## monoclinic GeHf2Pt [#11]
DFT (r2SCAN) results
avg. NN distance at the Pt site (9 neighbors): 2.786 Å